Simulation summary

ωB97M-V//ωB97X-D3(BJ) predicts that gaseous Re(NH2) (name: amidorhenium) has a ground-state spin multiplicity (2S + 1) of 5.

ωB97M-V//ωB97X-D3(BJ) predicts that gaseous NbOF⁻ (anion of: fluorooxoniobium) (remark: a ground state's spin is unsure) has a ground-state spin multiplicity (2S + 1) of 4.

ωB97M-V//PBE0-D3(BJ) predicts that gaseous Cu(OEt) has a ground-state multiplicity of 1.

ωB97M-V//ωB97X-D3(BJ) gives gaseous RhO2⁻ (anion of: rhodium dioxide) a ground-state spin multiplicity (2S + 1) of 1.

ωB97M-V//ωB97X-D3(BJ) gives gaseous Mo(MeCp)(CO)(NO)⁻ (anion of: carbonyl(methylcyclopentadienyl)(nitrosyl)molybdenum) a ground-state spin multiplicity (2S + 1) of 2.

ωB97M-V//ωB97X-D3(BJ) gives gaseous AuF⁺ (cation of: gold monofluoride) a ground-state spin multiplicity (2S + 1) of 2.

ωB97M-V//PBE0-D3(BJ) gives gaseous PdF2 (remark: spin-orbit coupling is treated only roughly; a ground state's spin is unsure) a ground-state multiplicity of 3.

ωB97M-V//ωB97X-D3(BJ) predicts that gaseous NiF2⁺ (cation of: nickel difluoride) has a ground-state spin multiplicity (2S + 1) of 4.